Computed values

SmVO4 in P21/c, temperature: 300 by r2SCAN+U → lattice thermal conductivity in its best direction at 300 K by the Boltzmann equation in r2SCAN+U 2.57 W/(m K), mean lattice thermal conductivity with one isotope of each element at 300 K by the Boltzmann equation in r2SCAN+U 2.34 W/(m K), share of the heat-carrying phonons' scattering that is by four-phonon collisions at 300 K by the Boltzmann equation in r2SCAN+U 9.2 %, free path beyond which half of the heat is carried at 300 K by the Boltzmann equation in r2SCAN+U 10.1 nm, lattice thermal conductivity along a at 300 K by the Boltzmann equation in r2SCAN+U 2.10 W/(m K), lattice thermal conductivity along b at 300 K by the Boltzmann equation in r2SCAN+U 2.33 W/(m K)
Fe2Cr2As2O9 in Pbam, temperature: 300 by r2SCAN+U (remark: without scattering by spins) → lattice thermal conductivity in its best direction at 300 K by the Boltzmann equation in r2SCAN+U 12.34 W/(m K), mean lattice thermal conductivity with one isotope of each element at 300 K by the Boltzmann equation in r2SCAN+U 10.13 W/(m K), lattice thermal conductivity along a at 300 K by the Boltzmann equation in r2SCAN+U 7.08 W/(m K), lattice thermal conductivity along b at 300 K by the Boltzmann equation in r2SCAN+U 10.72 W/(m K), lattice thermal conductivity along c at 300 K by the Boltzmann equation in r2SCAN+U 12.34 W/(m K)
CuBe3CoO5 in R3m, temperature: 300 by r2SCAN+U → lattice thermal conductivity in its best direction at 300 K by the Boltzmann equation in r2SCAN+U 149.62 W/(m K), mean lattice thermal conductivity with one isotope of each element at 300 K by the Boltzmann equation in r2SCAN+U 116.39 W/(m K), share of the heat-carrying phonons' scattering that is by four-phonon collisions at 300 K by the Boltzmann equation in r2SCAN+U 5.8 %, free path beyond which half of the heat is carried at 300 K by the Boltzmann equation in r2SCAN+U 77.9 nm, lattice thermal conductivity along a at 300 K by the Boltzmann equation in r2SCAN+U 149.62 W/(m K), lattice thermal conductivity along b at 300 K by the Boltzmann equation in r2SCAN+U 149.62 W/(m K)
Zn2W3O8 in P63mc, temperature: 300 by r2SCAN+U → lattice thermal conductivity in its best direction at 300 K by the Boltzmann equation in r2SCAN+U 14.24 W/(m K), mean lattice thermal conductivity with one isotope of each element at 300 K by the Boltzmann equation in r2SCAN+U 11.96 W/(m K), share of the heat-carrying phonons' scattering that is by four-phonon collisions at 300 K by the Boltzmann equation in r2SCAN+U 3.8 %, free path beyond which half of the heat is carried at 300 K by the Boltzmann equation in r2SCAN+U 86.1 nm, lattice thermal conductivity along a at 300 K by the Boltzmann equation in r2SCAN+U 14.24 W/(m K), lattice thermal conductivity along b at 300 K by the Boltzmann equation in r2SCAN+U 14.24 W/(m K)
CuCdPt2O6 in Cmmm, temperature: 300 by r2SCAN+U (remark: without scattering by spins) → lattice thermal conductivity in its best direction at 300 K by the Boltzmann equation in r2SCAN+U 50.76 W/(m K), mean lattice thermal conductivity with one isotope of each element at 300 K by the Boltzmann equation in r2SCAN+U 34.57 W/(m K), lattice thermal conductivity along a at 300 K by the Boltzmann equation in r2SCAN+U 28.11 W/(m K), lattice thermal conductivity along b at 300 K by the Boltzmann equation in r2SCAN+U 21.98 W/(m K), lattice thermal conductivity along c at 300 K by the Boltzmann equation in r2SCAN+U 50.76 W/(m K)
Na3Ga2V3O12 in C2/c, temperature: 300 by r2SCAN+U → lattice thermal conductivity in its best direction at 300 K by the Boltzmann equation in r2SCAN+U 1.84 W/(m K), mean lattice thermal conductivity with one isotope of each element at 300 K by the Boltzmann equation in r2SCAN+U 1.50 W/(m K), share of the heat-carrying phonons' scattering that is by four-phonon collisions at 300 K by the Boltzmann equation in r2SCAN+U 17.7 %, free path beyond which half of the heat is carried at 300 K by the Boltzmann equation in r2SCAN+U 2.8 nm, lattice thermal conductivity along a at 300 K by the Boltzmann equation in r2SCAN+U 1.28 W/(m K), lattice thermal conductivity along b at 300 K by the Boltzmann equation in r2SCAN+U 1.37 W/(m K)
NiGeSi2O7 in P1, temperature: 300 by r2SCAN+U (remark: without scattering by spins) → lattice thermal conductivity in its best direction at 300 K by the Boltzmann equation in r2SCAN+U 11.30 W/(m K), mean lattice thermal conductivity with one isotope of each element at 300 K by the Boltzmann equation in r2SCAN+U 10.60 W/(m K), lattice thermal conductivity along a at 300 K by the Boltzmann equation in r2SCAN+U 10.27 W/(m K), lattice thermal conductivity along b at 300 K by the Boltzmann equation in r2SCAN+U 10.49 W/(m K), lattice thermal conductivity along c at 300 K by the Boltzmann equation in r2SCAN+U 10.80 W/(m K)
2H-CuInO2, temperature: 300, grain: 50 by r2SCAN+U → lattice thermal conductivity in its best direction at 300 K by the Boltzmann equation in r2SCAN+U 40.55 W/(m K), mean lattice thermal conductivity with one isotope of each element at 300 K by the Boltzmann equation in r2SCAN+U 31.88 W/(m K), share of the heat-carrying phonons' scattering that is by four-phonon collisions at 300 K by the Boltzmann equation in r2SCAN+U 9.0 %, free path beyond which half of the heat is carried at 300 K by the Boltzmann equation in r2SCAN+U 187.4 nm, lattice thermal conductivity along a at 300 K by the Boltzmann equation in r2SCAN+U 26.43 W/(m K), lattice thermal conductivity along b at 300 K by the Boltzmann equation in r2SCAN+U 26.43 W/(m K)
SrCu2O4 in Fmmm, temperature: 300 by r2SCAN+U → lattice thermal conductivity in its best direction at 300 K by the Boltzmann equation in r2SCAN+U 30.73 W/(m K), mean lattice thermal conductivity with one isotope of each element at 300 K by the Boltzmann equation in r2SCAN+U 14.00 W/(m K), share of the heat-carrying phonons' scattering that is by four-phonon collisions at 300 K by the Boltzmann equation in r2SCAN+U 9.0 %, free path beyond which half of the heat is carried at 300 K by the Boltzmann equation in r2SCAN+U 20.5 nm, lattice thermal conductivity along a at 300 K by the Boltzmann equation in r2SCAN+U 4.83 W/(m K), lattice thermal conductivity along b at 300 K by the Boltzmann equation in r2SCAN+U 5.90 W/(m K)
Mn2SiO4 in Fd-3m, temperature: 300 by r2SCAN+U (remark: without scattering by spins) → lattice thermal conductivity in its best direction at 300 K by the Boltzmann equation in r2SCAN+U 7.68 W/(m K), mean lattice thermal conductivity with one isotope of each element at 300 K by the Boltzmann equation in r2SCAN+U 7.69 W/(m K), lattice thermal conductivity along a at 300 K by the Boltzmann equation in r2SCAN+U 7.68 W/(m K), lattice thermal conductivity along b at 300 K by the Boltzmann equation in r2SCAN+U 7.68 W/(m K), lattice thermal conductivity along c at 300 K by the Boltzmann equation in r2SCAN+U 7.68 W/(m K)
Zn3MnO4 in P-43m, temperature: 300 by r2SCAN+U (remark: without scattering by spins) → lattice thermal conductivity in its best direction at 300 K by the Boltzmann equation in r2SCAN+U 33.72 W/(m K), mean lattice thermal conductivity with one isotope of each element at 300 K by the Boltzmann equation in r2SCAN+U 35.95 W/(m K), lattice thermal conductivity along a at 300 K by the Boltzmann equation in r2SCAN+U 33.72 W/(m K), lattice thermal conductivity along b at 300 K by the Boltzmann equation in r2SCAN+U 33.72 W/(m K), lattice thermal conductivity along c at 300 K by the Boltzmann equation in r2SCAN+U 33.72 W/(m K)
Tl4Ni3PdO14 in R-3m, temperature: 300 by r2SCAN+U → lattice thermal conductivity in its best direction at 300 K by the Boltzmann equation in r2SCAN+U 4.56 W/(m K), mean lattice thermal conductivity with one isotope of each element at 300 K by the Boltzmann equation in r2SCAN+U 4.47 W/(m K), share of the heat-carrying phonons' scattering that is by four-phonon collisions at 300 K by the Boltzmann equation in r2SCAN+U 16.5 %, free path beyond which half of the heat is carried at 300 K by the Boltzmann equation in r2SCAN+U 23.6 nm, lattice thermal conductivity along a at 300 K by the Boltzmann equation in r2SCAN+U 4.39 W/(m K), lattice thermal conductivity along b at 300 K by the Boltzmann equation in r2SCAN+U 4.39 W/(m K)